DFT results

1. ZnCdTe2 in R3m, #160: PET-MAD-S 1.6 (machine-learned potential) structural energy difference relative to the P-4m2 form 10.24 meV atom⁻¹